Calculated properties

## amorphous oxide of Ga and Zn in the atomic ratio 1:1, O atom (neighbours Zn at 1.90 Å (which has 4 O), Zn at 1.91 Å (4 O), Zn at 1.93 Å (4 O)), defect-free, melt-quenched sample 6, broadened by 1 eV, energy scale aligned to the experimental peak of ZnO
LAK with a full core hole on r²SCAN geometries results
remark: such values missed their lab check; a learned potential made the glass
onset of the O K-edge absorption (where the cross-section reaches 0.25 Mb): 531.60 eV
centroid of the O K-edge absorption (over 528 to 548 eV): 538.51 eV
peak energy of the O K-edge absorption (1st of 5 peaks): 533.6 eV
peak energy of the O K-edge absorption (2nd of 5 peaks): 537.0 eV
peak energy of the O K-edge absorption (3rd of 5 peaks): 539.8 eV
peak energy of the O K-edge absorption (4th of 5 peaks): 542.9 eV

## amorphous multicomponent oxide with In, Ga and Zn cations in a mole ratio of 4:2:3, O atom (of a hydroxyl; neighbours In at 2.17 Å (which has 5 O), In at 2.32 Å (6 O), In at 2.34 Å (6 O); H at 0.974 Å; 0.97 Å from the defect) at interstitial H (charge +1; as a hydroxyl; nearest metals Zn at 2.4 Å, In at 2.4 Å, In at 2.7 Å, In at 2.8 Å and In at 3.0 Å), broadening = 1 eV, energy calibrated to expt. ZnO peak
LAK with a full core hole on r²SCAN geometries results
remark: such values missed their lab check; a learned potential made the glass
onset of the O K-edge absorption (where the cross-section reaches 0.25 Mb): 533.29 eV
centroid of the O K-edge absorption (over 528 to 548 eV): 539.53 eV
peak energy of the O K-edge absorption (1st of 4 peaks): 534.9 eV
peak energy of the O K-edge absorption (2nd of 4 peaks): 539.0 eV
peak energy of the O K-edge absorption (3rd of 4 peaks): 542.1 eV
peak energy of the O K-edge absorption (4th of 4 peaks): 546.8 eV